r2SCAN predicts that PdRhSb$_2$Sr (space group P4/nmm) has a heat of formation of -0.8 eV/atom. r2SCAN predicts that AsC$_2$InTa$_4$ (space group P$\bar{6}$m2) has a heat of formation of -0.6 eV/atom. r²SCAN+rVV10 gives NbPbRbS$_4$ (space group P2$_1$/m) a heat of formation of -1.1 eV/atom. r2SCAN predicts that AlGeNi$_4$ (space group Pmc2$_1$) has a heat of formation of -0.4 eV/atom. r2SCAN gives RuSiY (space group Pnma) a heat of formation of -0.9 eV/atom. r²SCAN+U predicts that BiMnO$_6$Te (space group P2$_1$/c) has a heat of formation of -1.5 eV/atom. r2SCAN predicts that LaRhIn (space group P21/m) has a heat of formation of -0.8 eV/atom. r2SCAN gives HfNb$_8$Zr$_3$ (space group R3m) a heat of formation of 0.1 eV/atom. r2SCAN gives Ba$_3$O$_6$RbSb (space group R$\bar{3}$c) a heat of formation of -2.4 eV/atom. r2SCAN predicts that Hf$_2$MnRu (space group Fm$\bar{3}$m) has a heat of formation of -0.4 eV/atom. r²SCAN+rVV10 gives F$_2$KO$_2$ (space group C2/m) a heat of formation of -1.2 eV/atom. r2SCAN predicts that Ge$_6$MgMn$_6$ (space group Immm) has a heat of formation of -0.1 eV/atom. r2SCAN gives CaMgS2 (space group P4/mmm) a heat of formation of -2.0 eV/atom. r2SCAN predicts that tetragonal RbK2CeF8 (space group I-4m2) has a heat of formation of -3.2 eV/atom. r2SCAN predicts that Au$_{12}$Cu$_3$Zn (space group P4/mmm) has a heat of formation of 0.0 eV/atom. r2SCAN gives Sr4TiOsO8 (space group Cmmm) a heat of formation of -2.8 eV/atom. r2SCAN gives MnRh$_6$Ta (space group P4/mmm) a heat of formation of -0.4 eV/atom. r2SCAN gives Dy$_{11}$In$_6$Si$_4$ (space group I4/mmm) a heat of formation of -0.7 eV/atom. r2SCAN predicts that Al$_2$Au$_2$S$_3$Se (space group C2) has a heat of formation of -0.7 eV/atom. r²SCAN+rVV10 predicts that BaMgMnTe$_3$ (space group Cmcm) has a heat of formation of -1.2 eV/atom. r2SCAN predicts that Ag$_2$Ba$_3$In$_4$ (space group C2/m) has a heat of formation of -0.5 eV/atom. r²SCAN+rVV10 gives BrClGd$_2$O$_2$ (space group P4mm) a heat of formation of -3.3 eV/atom. r2SCAN gives Ag$_4$Ba$_2$Sn$_5$ (space group Immm) a heat of formation of -0.3 eV/atom. r2SCAN gives Al$_3$H$_2$KO$_{12}$Si$_3$ (space group Cc) a heat of formation of -2.8 eV/atom. Experimentally, Al3H2KO12Si3 (muscovite, C2/c) has a formation enthalpy of -5984.4 kJ/mol (298.15 K). r2SCAN gives CoScSi$_3$ (space group Cmmm) a heat of formation of -0.6 eV/atom. r²SCAN+rVV10 gives C$_{20}$H$_{10}$Cl$_6$O$_2$ (space group P$\bar{1}$) a heat of formation of -0.1 eV/atom. r2SCAN gives Li2Mg3NpS6 (space group C2/m) a heat of formation of -1.7 eV/atom. r2SCAN gives AlLa$_2$Sc (space group P4mm) a heat of formation of -0.2 eV/atom. r2SCAN gives Cs$_3$O$_8$RbRu$_2$ (space group P$\bar{3}$m1) a heat of formation of -1.5 eV/atom. r²SCAN+U gives Ni$_2$O$_6$PdTi (space group R3) a heat of formation of -1.6 eV/atom. r²SCAN+rVV10 predicts that C$_9$H$_{12}$O$_5$ (space group P2$_1$) has a heat of formation of -0.4 eV/atom. r2SCAN gives MoReTi (space group Cmcm) a heat of formation of -0.4 eV/atom.